First-principles data

1. NiSi (Pmmn), pressure: 8 GPa: PBE density of states within about 0.2 eV of the Fermi level 0.272 states/eV per atom, mean Fermi velocity 5.787 10⁵ m/s
2. Ge5C3 (P-43m): PBEsol lowest optical phonon at the zone centre (negative if imaginary) 135.4 cm⁻¹
3. CoMoGe (P-62m), using the TiCoGe cell parameters: PBE theoretical band gap 0.00 eV
4. Ta2O5 (Pmmn), +3% biaxial strain in (100), no Poisson relaxation: PBEsol mean electron mass 0.52 electron masses
5. In3BN4 (Cmc21): PBE+D3(BJ) (remark: doubtful: the gap is so narrow that the bands may be inverted) mean electron mass 0.07 electron masses
6. Ga4P2AsSb (Cm), using the In4P2AsSb cell parameters: PBE mean distance to the nearest neighbour 2.603 Å, mean distance from the Ga site to its 4 nearest neighbours 2.681 Å
7. Y2Hf2O5Se2 (I4/mmm), at 4 GPa: PBEsol mean electron mass 0.55 electron masses
8. InNi2Lu2 (P4/mbm): PBE lattice constant a 7.354 Å, lattice constant c 3.486 Å
9. PbVCSn (P3m1), using the PbSiCSn cell parameters: PBE density of states within about 0.2 eV of the Fermi level 0.736 states/eV per atom, mean Fermi velocity 2.691 10⁵ m/s, spin polarisation near the Fermi level 35.03 %, largest spin moment on one atom 1.180 μB
10. ZrEuF6 (Cmme): PBE+U volume 14.4 Å³ per atom
11. LaZn2 (P6/mmm): SCAN density of states within about 0.2 eV of the Fermi level 0.995 states/eV per atom, mean Fermi velocity 3.404 10⁵ m/s
12. Al2GaInO6 (Cm), (010) in-plane biaxial strain of -3%: PBEsol lattice constant a 11.97 Å, lattice constant b 3.136 Å, lattice constant c 5.682 Å, density 5.343 g/cm³, mean distance to the nearest neighbour 1.830 Å, shortest distance from Ga to its first shell of neighbours 1.804 Å
13. Sn3HfS3Se5 (Pm), (001) in-plane biaxial strain of -1.5%: r²SCAN0 (remark: doubtful: the step to a band edge, which was taken from another method's bands, may not hold here) theoretical band gap 0.99 eV
14. SnPb2SiGe4 (Amm2), +0.75% biaxial strain in the (010) plane: r2SCAN (remark: doubtful: the average over energy may be far from the value at the Fermi level itself, and can even change the other way) density of states within about 0.2 eV of the Fermi level 0.075 states/eV per atom
15. LuV (R-3m): PBEsol (remark: not the ground state) energy of formation 0.63 eV per atom
16. SnGeBi2Te5 (R3m), +2.4% biaxial strain in the (0001) plane, other dimensions held: rev-vdW-DF2 mean distance to the nearest neighbour 3.059 Å, shortest distance from Te to its first shell of neighbours 2.916 Å, longest distance from Te to its first shell of neighbours 3.328 Å